Relaxed structures from a DFT study of Ga on Mg's site next to Sc on Mg's site in MgO (Fm-3m)

They can include metastable forms and reference structures, such as a clean host or a free molecule. Learned potentials proposed many of the starting structures, and made any amorphous part.

A periodic cell (GaMg78O80Sc, charge +2), relaxed in HSE06:
160
Lattice="4.2019 8.4039 -8.4039 8.4039 8.4039 4.2019 8.4039 -8.4039 4.2019" pbc="T T T"
O 8.397 4.212 -6.303
Ga 4.24 6.303 -6.263
O 6.226 6.303 -6.304
Mg 6.326 8.424 -6.299
O 8.397 8.395 -6.303
O 4.199 6.303 -4.276
O 8.405 2.102 -4.202
Mg 10.504 2.126 -4.203
O 12.604 2.093 -4.19
O 2.106 4.209 -4.205
Mg 4.203 4.182 -4.178
O 6.295 4.209 -4.209
Mg 8.407 4.204 -4.2
O 10.505 4.203 -4.202
Mg 6.328 6.303 -4.177
O 8.397 6.303 -4.213
Mg 10.509 6.303 -4.201
O 6.295 8.397 -4.209
Mg 8.407 8.403 -4.2
O 10.505 8.403 -4.202
O 8.405 10.505 -4.202
Mg 10.504 10.481 -4.203
O 12.604 10.513 -4.19
O 10.51 12.621 -4.196
O 12.604 14.707 -4.132
O 12.6 -0.091 -2.105
Mg 6.292 0.004 -2.098
O 8.413 -0.013 -2.106
Mg 10.487 0.043 -2.065
O 2.1 2.1 -2.099
Mg 4.201 2.099 -2.098
O 6.302 2.101 -2.104
Mg 8.398 2.11 -2.098
O 10.514 2.093 -2.103
Mg 12.607 2.136 -2.098
O 14.696 2.094 -2.1
O 4.202 4.212 -2.107
Mg 6.305 4.199 -2.101
O 8.402 4.202 -2.104
Mg 10.504 4.209 -2.102
O 12.605 4.205 -2.1
Mg 14.7 4.203 -2.103
O 16.814 4.208 -2.092
O 6.292 6.303 -2.11
Mg 8.41 6.303 -2.104
O 10.502 6.303 -2.104
Mg 12.602 6.303 -2.104
O 14.708 6.303 -2.095
Mg 6.305 8.408 -2.101
O 8.402 8.404 -2.104
Mg 10.504 8.397 -2.102
O 12.605 8.401 -2.1
Mg 14.7 8.403 -2.104
O 16.814 8.398 -2.092
Mg 8.398 10.497 -2.098
O 10.514 10.513 -2.103
Mg 12.607 10.47 -2.098
O 14.696 10.512 -2.1
Mg 10.487 12.563 -2.065
Mg 14.73 12.586 -2.097
O 12.6 12.697 -2.105
Mg 6.295 -2.101 0.008
O 8.411 -2.101 -0.006
Mg 10.485 -2.101 0.035
Mg 0.035 0.043 -0.016
O 2.097 -0.007 0.007
Mg 4.206 0.003 -0.001
O 6.303 -0.002 0
Mg 8.397 0.005 0.01
O 10.51 -0.007 -0.003
Mg 12.607 0.02 0.024
Mg 2.108 2.11 -0.001
O 4.202 2.102 0.003
Mg 6.302 2.095 -0.006
O 8.404 2.101 -0.001
Mg 10.502 2.109 0.008
O 12.603 2.093 -0.011
Mg 14.701 2.097 0.003
Mg 4.199 4.198 -0.003
O 6.303 4.206 0
Mg 8.407 4.198 -0.01
O 10.502 4.202 0.001
Mg 12.601 4.205 0.001
O 14.705 4.204 0.001
Mg 16.768 4.163 -0.001
Mg 6.304 6.303 -0.024
O 8.399 6.303 -0.006
Mg 10.512 6.303 -0.012
O 12.601 6.303 0.002
Mg 14.678 6.303 -0.001
O 16.824 6.303 0.013
Sc 18.89 6.303 -0.017
Mg 8.407 8.408 -0.01
O 10.502 8.404 0.001
Mg 12.601 8.401 0.001
O 14.705 8.402 0.001
Mg 16.768 8.443 -0.001
O 18.914 8.389 0.006
Mg 10.502 10.497 0.008
O 12.603 10.513 -0.011
Mg 14.701 10.509 0.003
Mg 8.441 6.303 2.042
Mg 6.306 -4.199 2.102
O 8.407 -4.202 2.102
Mg 10.502 -4.204 2.107
Mg 4.232 -2.101 2.104
O 6.307 -2.101 2.1
Mg 8.4 -2.101 2.107
O 10.516 -2.101 2.097
Mg 12.605 -2.101 2.128
Mg 6.306 -0.002 2.102
O 8.407 0 2.102
Mg 10.502 0.003 2.107
O 12.606 -0.009 2.095
Mg 4.202 2.096 2.098
O 6.304 2.101 2.105
Mg 8.407 2.093 2.097
O 10.504 2.102 2.103
Mg 12.605 2.104 2.104
O 14.705 2.102 2.098
Mg 6.302 4.162 2.063
O 8.398 4.216 2.111
Mg 10.513 4.197 2.095
O 12.603 4.202 2.102
Mg 14.695 4.198 2.104
O 16.817 4.216 2.096
O 6.314 6.303 2.119
O 10.496 6.303 2.108
Mg 12.605 6.303 2.099
O 14.7 6.303 2.1
Mg 16.747 6.303 2.139
O 18.977 6.303 2.101
O 8.398 8.391 2.111
Mg 10.513 8.409 2.095
O 12.603 8.404 2.102
Mg 8.404 -4.194 4.201
O 10.507 -4.201 4.205
O 8.407 -2.101 4.201
Mg 10.496 -2.101 4.199
O 12.611 -2.101 4.207
Mg 8.404 -0.007 4.201
O 10.507 0 4.204
Mg 12.603 0.005 4.199
O 14.707 -0.003 4.202
Mg 10.512 2.093 4.201
O 12.606 2.1 4.205
Mg 14.706 2.108 4.196
O 16.808 2.102 4.201
Mg 8.439 4.159 4.186
O 10.501 4.209 4.209
Mg 12.61 4.199 4.201
O 14.707 4.204 4.201
Mg 16.801 4.197 4.212
Mg 10.538 6.303 4.185
O 12.599 6.303 4.213
Mg 12.565 -2.101 6.265
Mg 14.706 0.04 6.265
Mg 12.605 2.106 6.3
O 14.708 2.102 6.307
Mg 16.811 2.11 6.299

A periodic cell (GaMg78O80Sc), relaxed in HSE06:
160
Lattice="4.2019 8.4039 -8.4039 8.4039 8.4039 4.2019 8.4039 -8.4039 4.2019" pbc="T T T"
Ga 4.228 6.303 -6.275
O 6.341 6.303 -6.291
Mg 8.409 6.303 -6.296
Mg 6.308 8.438 -6.294
O 8.403 8.413 -6.297
Mg 8.411 10.517 -6.298
O 8.412 2.092 -4.2
Mg 10.514 2.111 -4.192
Mg 4.208 4.172 -4.197
O 6.309 4.197 -4.196
Mg 8.404 4.197 -4.201
O 10.504 4.202 -4.2
O 4.21 6.303 -4.162
Mg 6.318 6.303 -4.184
O 8.405 6.303 -4.195
Mg 10.501 6.303 -4.2
O 6.309 8.409 -4.196
Mg 8.404 8.41 -4.201
O 10.504 8.404 -4.2
O 8.412 10.515 -4.2
Mg 10.514 10.495 -4.192
O 10.536 12.619 -4.172
Mg 6.282 0.018 -2.095
O 8.361 0.03 -2.096
O 12.644 0.174 -2.064
O 2.103 2.105 -2.101
Mg 4.197 2.1 -2.097
O 6.293 2.109 -2.099
Mg 8.394 2.101 -2.1
O 10.493 2.114 -2.099
O 14.732 2.136 -2.099
Mg 12.613 2.156 -2.095
O 4.2 4.202 -2.099
Mg 6.299 4.2 -2.103
O 8.4 4.201 -2.106
Mg 10.5 4.205 -2.105
O 12.609 4.215 -2.106
Mg 14.718 4.212 -2.102
O 6.302 6.303 -2.101
Mg 8.403 6.303 -2.108
O 10.506 6.303 -2.109
Mg 12.609 6.303 -2.111
O 14.715 6.303 -2.106
O 8.4 8.405 -2.106
Mg 10.5 8.401 -2.105
O 12.609 8.391 -2.106
Mg 14.718 8.394 -2.102
Mg 12.613 10.45 -2.095
Mg 8.395 10.505 -2.1
O 10.493 10.493 -2.099
O 14.732 10.47 -2.099
Mg 16.814 10.493 -2.096
O 12.644 12.431 -2.063
Mg 14.712 12.572 -2.092
O 16.807 12.597 -2.095
Mg 10.499 0.019 -2.044
Mg 10.499 12.587 -2.044
O 10.501 -4.205 0.01
Mg 6.273 -2.101 0.025
O 8.336 -2.101 0.049
Mg 10.454 -2.101 0.006
Mg 0.057 0.021 -0.004
O 2.11 0.007 0
Mg 4.196 0.005 0.005
O 6.285 0.006 0.009
Mg 8.383 -0.001 0.003
O 10.501 0.003 0.01
Mg 12.612 0.031 0.005
Mg 2.107 2.116 0
O 4.203 2.109 0.003
Mg 6.298 2.102 0.001
O 8.398 2.094 -0.004
Mg 10.504 2.109 0.003
O 12.606 2.13 0.021
Mg 14.706 2.11 0.001
Mg 4.204 4.204 0
O 6.302 4.206 -0.005
Mg 8.406 4.184 -0.019
O 10.506 4.202 -0.014
Mg 12.606 4.208 0.003
O 14.705 4.211 0.001
Mg 16.791 4.2 0.015
Mg 6.296 6.303 -0.018
O 8.405 6.303 -0.039
Mg 10.526 6.303 -0.026
O 12.616 6.303 -0.018
Mg 14.694 6.303 -0.011
O 16.813 6.303 -0.002
Mg 8.406 8.422 -0.019
O 10.506 8.404 -0.014
Mg 12.606 8.398 0.003
O 14.705 8.395 0.001
Mg 16.791 8.406 0.015
O 18.939 8.391 0.03
Mg 10.505 10.497 0.003
O 12.606 10.476 0.021
Mg 14.706 10.496 0.001
Sc 19.059 6.303 0.151
Mg 8.438 6.303 1.963
O 10.551 6.303 2.038
Mg 6.297 -4.207 2.106
O 8.397 -4.202 2.103
Mg 10.503 -4.2 2.1
O 6.284 -2.101 2.117
Mg 8.386 -2.101 2.107
O 10.496 -2.101 2.1
Mg 12.599 -2.101 2.111
Mg 6.297 0.005 2.106
O 8.397 0.001 2.103
Mg 10.503 -0.002 2.1
O 12.603 0.001 2.103
Mg 14.703 0.002 2.099
O 6.302 2.109 2.109
Mg 8.406 2.095 2.094
O 10.507 2.097 2.101
Mg 12.601 2.102 2.105
O 14.697 2.094 2.102
O 4.221 4.212 2.111
Mg 6.32 4.199 2.082
O 8.409 4.169 2.061
Mg 10.507 4.201 2.085
O 12.603 4.2 2.105
Mg 14.686 4.185 2.107
O 16.765 4.172 2.106
O 6.306 6.303 2.102
Mg 12.603 6.303 2.093
O 14.668 6.303 2.104
Mg 16.668 6.303 2.135
O 8.409 8.437 2.061
Mg 10.507 8.405 2.085
O 12.603 8.406 2.105
O 18.563 6.303 2.194
O 8.498 6.303 3.859
O 8.409 -6.287 4.191
Mg 8.406 -4.196 4.195
O 10.509 -4.194 4.201
O 8.402 -2.101 4.199
Mg 10.506 -2.101 4.199
O 12.608 -2.101 4.202
Mg 8.406 -0.005 4.195
O 10.509 -0.008 4.201
Mg 12.608 -0.001 4.202
O 14.706 -0.003 4.197
O 8.409 2.085 4.191
Mg 10.511 2.087 4.202
O 12.607 2.094 4.205
Mg 14.702 2.1 4.202
O 16.802 2.108 4.198
Mg 8.461 4.181 4.198
O 10.514 4.195 4.202
Mg 12.6 4.198 4.207
O 14.689 4.196 4.211
Mg 16.787 4.204 4.205
Mg 10.509 6.303 4.158
O 12.596 6.303 4.205
Mg 12.618 -2.101 6.307
O 12.625 -0.009 6.313
Mg 14.724 0.003 6.284
O 14.706 2.093 6.311
Mg 16.81 2.107 6.296

A periodic cell (GaMg78O80Sc, charge -1, net moment 1 μB), relaxed in HSE06:
160
Lattice="4.2019 8.4039 -8.4039 8.4039 8.4039 4.2019 8.4039 -8.4039 4.2019" pbc="T T T"
Mg 4.228 6.32 -6.306
O 6.315 6.304 -6.29
Mg 8.4 6.301 -6.3
Mg 6.301 8.412 -6.276
O 8.407 8.405 -6.29
Mg 8.406 10.511 -6.299
Mg 10.463 2.116 -4.201
O 8.328 2.16 -4.202
Mg 4.195 4.207 -4.199
O 6.288 4.216 -4.197
Mg 8.385 4.209 -4.203
O 10.495 4.208 -4.202
Mg 12.604 4.217 -4.201
O 4.209 6.296 -4.173
Mg 6.298 6.308 -4.194
O 8.404 6.301 -4.198
Mg 10.499 6.298 -4.203
O 6.332 8.409 -4.165
Mg 8.404 8.404 -4.197
O 10.503 8.398 -4.204
O 8.405 10.509 -4.202
Mg 10.496 10.496 -4.205
O 10.509 12.564 -4.205
Mg 6.283 0.001 -2.085
O 8.354 0.003 -2.067
Mg 10.518 0.029 -2.105
O 2.109 2.111 -2.101
Mg 4.196 2.103 -2.096
O 6.286 2.103 -2.095
Mg 8.391 2.097 -2.106
O 10.503 2.115 -2.09
Mg 12.612 2.103 -2.076
O 14.718 2.115 -2.095
O 4.2 4.202 -2.095
Mg 6.3 4.202 -2.099
O 8.401 4.201 -2.101
Mg 10.504 4.199 -2.099
O 12.607 4.209 -2.094
Mg 14.71 4.206 -2.099
O 6.308 6.303 -2.099
Mg 8.408 6.294 -2.105
O 10.509 6.298 -2.11
Mg 12.604 6.298 -2.101
O 14.697 6.302 -2.107
Mg 6.31 8.41 -2.099
O 8.416 8.406 -2.112
Mg 10.514 8.402 -2.11
O 12.607 8.396 -2.111
Mg 14.693 8.4 -2.12
Mg 8.41 10.523 -2.112
O 10.507 10.5 -2.107
Mg 12.602 10.492 -2.088
O 14.695 10.494 -2.103
Mg 16.799 10.5 -2.096
Mg 10.516 12.613 -2.103
O 12.607 12.565 -2.066
Mg 14.7 12.598 -2.106
O 12.658 0.056 -1.89
Mg 8.416 8.41 -0.064
O 10.504 -4.202 0.009
Mg 6.3 -2.105 0.001
O 8.393 -2.101 0.008
Mg 10.51 -2.091 0.015
O 2.167 0.01 0.004
Mg 4.21 0 0.008
O 6.288 -0.002 0.011
Mg 8.397 -0.002 -0.003
O 10.488 0.01 0.025
Mg 2.105 2.109 0.003
O 4.206 2.109 0.006
Mg 6.3 2.105 0.001
O 8.397 2.095 -0.007
Mg 10.506 2.101 0.006
O 12.609 2.131 0.036
Mg 14.71 2.108 0.007
Mg 4.208 4.208 0.003
O 6.302 4.197 -0.009
Mg 8.405 4.198 -0.003
O 10.508 4.201 -0.001
Mg 12.604 4.203 0.008
O 14.708 4.204 0
Mg 16.826 4.225 -0.003
Mg 6.316 6.31 -0.016
O 8.419 6.29 -0.027
Mg 10.505 6.301 -0.006
O 12.605 6.299 -0.002
Mg 14.694 6.294 0
O 16.762 6.31 -0.003
Sc 19.073 6.47 -0.001
O 10.536 8.404 -0.036
Mg 12.6 8.402 -0.002
O 14.663 8.408 -0.001
Mg 16.67 8.431 -0.002
Ga 20.988 8.383 0.002
O 18.553 8.558 0.001
Mg 10.503 10.508 -0.006
O 12.599 10.502 0.009
Mg 14.679 10.528 0.001
Mg 12.609 0.008 0.064
O 8.459 8.458 1.889
O 6.308 6.307 2.011
O 4.203 -4.201 2.102
Mg 6.302 -4.203 2.1
O 8.403 -4.194 2.095
Mg 10.504 -4.201 2.102
O 6.299 -2.103 2.104
Mg 8.399 -2.103 2.096
O 10.501 -2.101 2.105
Mg 12.608 -2.107 2.107
Mg 6.297 -0.003 2.102
O 8.393 -0.007 2.1
Mg 10.497 -0.001 2.102
O 12.605 0.001 2.112
O 6.3 2.092 2.098
Mg 8.402 2.086 2.082
O 10.505 2.09 2.102
Mg 12.61 2.111 2.109
O 14.713 2.111 2.1
O 4.208 4.21 2.1
Mg 6.315 4.206 2.099
O 8.408 4.158 2.064
Mg 10.502 4.192 2.106
O 12.611 4.207 2.104
Mg 14.711 4.208 2.098
O 16.813 4.218 2.092
Mg 8.432 6.317 2.104
O 10.519 6.302 2.091
Mg 12.603 6.301 2.104
O 14.696 6.304 2.105
Mg 16.809 6.317 2.098
Mg 10.503 8.41 2.081
O 12.604 8.403 2.101
O 18.911 6.31 2.189
O 8.413 -6.232 4.204
O 10.511 -4.192 4.203
O 8.4 -2.103 4.198
Mg 10.508 -2.103 4.199
O 12.602 -2.102 4.192
Mg 8.401 -0.01 4.195
O 10.497 -0.009 4.189
Mg 12.612 -0.004 4.2
O 14.703 0.01 4.176
O 8.407 2.058 4.198
Mg 10.527 2.077 4.2
O 12.621 2.09 4.199
Mg 14.716 2.102 4.195
O 16.813 2.135 4.164
Mg 8.43 4.067 4.2
O 10.564 4.129 4.202
Mg 12.615 4.187 4.205
O 14.708 4.205 4.199
Mg 16.813 4.212 4.193
O 8.557 5.95 4.201
Mg 10.519 6.261 4.204
O 12.61 6.295 4.207
Mg 12.61 -2.089 6.301
O 12.563 0.002 6.265
Mg 14.725 0.028 6.306
O 14.708 2.116 6.292
Mg 16.815 2.103 6.28

A periodic cell (GaMg78O80Sc, charge +2), relaxed in DD-r2SCAN (33.3% exact exchange):
160
Lattice="4.1658 8.3316 -8.3316 8.3316 8.3316 4.1658 8.3316 -8.3316 4.1658" pbc="T T T"
O 8.325 4.175 -6.248
Ga 4.205 6.249 -6.208
O 6.172 6.249 -6.248
O 8.325 8.322 -6.248
Mg 6.272 8.352 -6.244
O 8.333 2.084 -4.165
Mg 10.413 2.108 -4.166
O 12.496 2.076 -4.154
O 2.088 4.172 -4.168
O 6.241 4.173 -4.172
Mg 8.335 4.168 -4.163
O 10.414 4.167 -4.166
O 4.164 6.249 -4.24
O 8.325 6.249 -4.176
Mg 10.418 6.249 -4.164
O 6.241 8.325 -4.172
Mg 8.335 8.33 -4.163
O 10.414 8.331 -4.166
O 8.333 10.413 -4.165
Mg 10.413 10.39 -4.166
O 12.496 10.422 -4.154
O 10.42 12.507 -4.159
Mg 4.167 4.146 -4.141
Mg 6.274 6.249 -4.14
O 12.5 14.58 -4.092
O 12.492 -0.091 -2.086
Mg 6.237 0.004 -2.079
O 8.341 -0.013 -2.087
O 2.082 2.082 -2.08
Mg 4.165 2.081 -2.079
O 6.247 2.082 -2.085
Mg 8.326 2.091 -2.079
O 10.424 2.076 -2.084
Mg 12.499 2.115 -2.079
O 14.57 2.076 -2.081
O 4.166 4.175 -2.088
Mg 6.251 4.162 -2.082
O 8.33 4.166 -2.086
Mg 10.414 4.173 -2.083
O 12.496 4.168 -2.082
Mg 14.573 4.166 -2.085
O 16.669 4.172 -2.074
O 6.239 6.249 -2.091
Mg 8.337 6.249 -2.085
O 10.412 6.249 -2.085
Mg 12.493 6.249 -2.085
O 14.581 6.249 -2.077
Mg 6.251 8.335 -2.082
O 8.33 8.331 -2.086
Mg 10.414 8.325 -2.083
O 12.496 8.329 -2.082
Mg 14.573 8.331 -2.085
O 16.669 8.326 -2.074
Mg 8.326 10.406 -2.079
O 10.424 10.422 -2.084
Mg 12.499 10.383 -2.079
O 14.57 10.422 -2.081
Mg 14.604 12.478 -2.079
O 12.492 12.589 -2.086
Mg 10.397 0.045 -2.045
Mg 10.397 12.453 -2.045
Mg 6.241 -2.083 0.009
O 8.338 -2.083 -0.005
Mg 10.395 -2.083 0.035
Mg 0.036 0.045 -0.015
O 2.079 -0.006 0.008
Mg 4.17 0.003 -0.001
O 6.249 -0.002 0
Mg 8.325 0.005 0.01
O 10.42 -0.006 -0.002
Mg 12.499 0.02 0.025
Mg 2.091 2.092 -0.001
O 4.166 2.084 0.003
Mg 6.248 2.076 -0.006
O 8.332 2.083 0
Mg 10.412 2.092 0.009
O 12.495 2.075 -0.01
Mg 14.574 2.079 0.004
Mg 16.623 4.126 0
Mg 4.163 4.162 -0.003
O 6.249 4.169 0
Mg 8.335 4.162 -0.01
O 10.412 4.166 0.001
Mg 12.493 4.168 0.001
O 14.578 4.167 0.001
Mg 6.25 6.249 -0.023
O 8.327 6.249 -0.005
Mg 10.422 6.249 -0.011
O 12.492 6.249 0.002
Mg 14.552 6.249 0
O 16.674 6.249 0.013
Sc 18.728 6.249 -0.016
Mg 8.335 8.335 -0.01
O 10.412 8.331 0.001
Mg 12.493 8.329 0.001
O 14.578 8.33 0.001
O 18.751 8.322 0.007
Mg 16.623 8.371 0
Mg 10.412 10.406 0.009
O 12.495 10.423 -0.01
Mg 14.575 10.418 0.004
Mg 6.247 4.125 2.044
Mg 8.369 6.249 2.025
Mg 6.251 -4.163 2.084
O 8.334 -4.166 2.084
Mg 10.412 -4.168 2.09
Mg 4.193 -2.083 2.086
O 6.252 -2.083 2.083
Mg 8.328 -2.083 2.09
O 10.425 -2.083 2.079
Mg 12.496 -2.083 2.107
Mg 6.251 -0.003 2.084
O 8.334 0 2.084
Mg 10.412 0.003 2.09
O 12.497 -0.009 2.078
Mg 4.165 2.078 2.081
O 6.25 2.082 2.087
Mg 8.335 2.074 2.08
O 10.413 2.084 2.086
Mg 12.496 2.085 2.086
O 14.579 2.083 2.081
O 8.326 4.179 2.094
Mg 10.423 4.161 2.078
O 12.494 4.166 2.084
Mg 14.569 4.162 2.087
O 16.673 4.179 2.079
O 6.259 6.249 2.095
O 10.407 6.249 2.091
Mg 12.496 6.249 2.081
O 14.574 6.249 2.083
Mg 16.604 6.249 2.122
O 18.818 6.249 2.088
O 8.326 8.318 2.094
Mg 10.423 8.337 2.078
O 12.494 8.332 2.084
Mg 10.448 6.249 4.149
Mg 8.332 -4.159 4.166
O 10.417 -4.165 4.169
O 8.334 -2.083 4.165
Mg 10.406 -2.083 4.163
O 12.502 -2.083 4.17
Mg 8.332 -0.007 4.166
O 10.417 -0.001 4.169
Mg 12.494 0.004 4.163
O 14.58 -0.003 4.165
Mg 10.422 2.074 4.165
O 12.498 2.082 4.169
Mg 14.58 2.09 4.16
O 16.664 2.083 4.165
Mg 8.368 4.121 4.15
O 10.411 4.172 4.173
Mg 12.502 4.163 4.165
O 14.581 4.168 4.166
Mg 16.656 4.161 4.176
O 12.49 6.249 4.177
Mg 12.455 -2.083 6.21
Mg 14.579 0.041 6.21
Mg 12.497 2.088 6.246
Mg 16.666 2.092 6.246
O 14.582 2.084 6.253

A periodic cell (GaMg78O80Sc), relaxed in DD-r2SCAN (33.3% exact exchange):
160
Lattice="4.1658 8.3316 -8.3316 8.3316 8.3316 4.1658 8.3316 -8.3316 4.1658" pbc="T T T"
O 8.328 4.16 -6.241
Ga 4.194 6.249 -6.219
O 6.249 6.249 -6.237
Mg 8.332 6.249 -6.241
O 8.328 8.337 -6.241
Mg 6.257 8.37 -6.238
Mg 8.341 10.428 -6.242
O 8.353 12.507 -6.236
O 8.341 2.073 -4.162
Mg 10.427 2.09 -4.153
Mg 4.174 4.131 -4.158
O 6.257 4.162 -4.158
Mg 8.334 4.159 -4.162
O 10.415 4.165 -4.163
O 4.174 6.249 -4.164
O 8.329 6.249 -4.162
Mg 10.412 6.249 -4.163
O 6.257 8.336 -4.158
Mg 8.334 8.339 -4.162
O 10.415 8.332 -4.163
O 8.341 10.424 -4.162
Mg 10.427 10.408 -4.153
Mg 6.265 6.249 -4.147
O 10.451 12.504 -4.13
Mg 6.228 0.018 -2.075
O 8.287 0.031 -2.075
O 2.088 2.087 -2.081
Mg 4.163 2.082 -2.077
O 6.24 2.091 -2.08
Mg 8.324 2.082 -2.081
O 10.407 2.093 -2.077
Mg 12.507 2.132 -2.075
O 14.607 2.117 -2.079
O 4.166 4.169 -2.084
Mg 6.247 4.163 -2.084
O 8.33 4.164 -2.088
Mg 10.413 4.167 -2.086
O 12.503 4.177 -2.087
Mg 14.594 4.177 -2.082
O 6.245 6.249 -2.086
Mg 8.333 6.249 -2.091
O 10.418 6.249 -2.093
Mg 12.504 6.249 -2.092
O 14.592 6.249 -2.086
Mg 16.683 6.249 -2.071
O 8.33 8.333 -2.088
Mg 10.413 8.33 -2.086
O 12.503 8.32 -2.087
Mg 14.594 8.321 -2.082
O 16.685 8.322 -2.07
Mg 8.324 10.415 -2.081
O 10.407 10.405 -2.077
Mg 12.507 10.365 -2.075
O 14.607 10.38 -2.079
Mg 16.673 10.401 -2.076
Mg 14.589 12.459 -2.072
Mg 10.408 0.014 -2.02
O 12.546 0.16 -2.035
O 12.546 12.337 -2.035
Mg 10.408 12.484 -2.02
O 10.412 -4.17 0.016
Mg 6.217 -2.083 0.029
Mg 10.355 -2.083 0.011
Mg 0.063 0.016 -0.005
O 2.098 0.009 0.001
Mg 4.162 0.006 0.006
O 6.23 0.006 0.012
Mg 8.31 -0.002 0.006
O 10.412 0.005 0.016
Mg 12.505 0.035 0.008
Mg 2.092 2.098 0.002
O 4.169 2.092 0.005
Mg 6.246 2.085 0.003
O 8.328 2.076 -0.003
Mg 10.415 2.091 0.005
O 12.5 2.111 0.021
Mg 14.582 2.093 0.004
Mg 8.336 4.148 -0.019
Mg 4.171 4.17 0.002
O 6.25 4.169 -0.005
O 10.418 4.165 -0.014
Mg 12.5 4.172 0.003
O 14.58 4.174 0.003
Mg 16.652 4.168 0.018
Mg 6.243 6.249 -0.016
O 8.335 6.249 -0.044
Mg 10.439 6.249 -0.029
O 12.51 6.249 -0.019
Mg 14.571 6.249 -0.01
O 16.665 6.249 0.006
Mg 8.336 8.35 -0.019
O 10.418 8.332 -0.014
Mg 12.5 8.326 0.003
O 14.58 8.324 0.003
Mg 16.652 8.329 0.018
O 18.783 8.325 0.036
Mg 10.415 10.407 0.005
O 12.5 10.387 0.021
Mg 14.582 10.404 0.004
O 8.257 -2.083 0.057
Sc 18.928 6.249 0.182
Mg 8.367 6.249 1.937
O 8.34 4.131 2.041
O 10.468 6.249 2.013
O 8.34 8.366 2.041
Mg 6.243 -4.171 2.091
O 8.326 -4.167 2.088
Mg 10.413 -4.165 2.084
O 6.228 -2.083 2.103
Mg 8.313 -2.083 2.093
O 10.41 -2.083 2.082
Mg 12.492 -2.083 2.089
Mg 6.243 0.005 2.091
O 8.326 0.001 2.088
Mg 10.413 -0.001 2.084
O 12.497 -0.004 2.082
Mg 14.579 0.002 2.082
O 6.249 2.091 2.093
Mg 8.336 2.077 2.078
O 10.419 2.079 2.085
Mg 12.495 2.084 2.088
O 14.572 2.075 2.086
Mg 14.56 4.148 2.091
O 16.619 4.135 2.091
Mg 6.269 4.167 2.069
Mg 10.419 4.165 2.067
O 12.496 4.163 2.088
O 6.259 6.249 2.08
Mg 12.497 6.249 2.073
O 14.537 6.249 2.09
Mg 16.516 6.249 2.118
Mg 10.419 8.332 2.067
O 12.496 8.334 2.088
O 18.385 6.249 2.205
O 8.453 6.249 3.806
Mg 10.423 6.249 4.112
O 8.341 -6.236 4.159
Mg 8.336 -4.162 4.162
O 10.422 -4.157 4.166
O 8.333 -2.083 4.164
Mg 10.419 -2.083 4.165
O 12.502 -2.083 4.165
Mg 8.336 -0.004 4.162
O 10.422 -0.008 4.166
Mg 12.502 -0.004 4.168
O 14.582 -0.004 4.16
O 8.341 2.07 4.159
Mg 10.424 2.068 4.167
O 12.501 2.074 4.17
Mg 14.578 2.081 4.169
O 16.659 2.09 4.163
Mg 8.395 4.15 4.161
O 10.429 4.157 4.167
Mg 12.493 4.16 4.171
O 14.561 4.16 4.177
Mg 16.642 4.168 4.172
O 12.485 6.249 4.174
Mg 14.601 -0.001 6.235
Mg 16.667 2.088 6.244
O 14.581 2.075 6.259
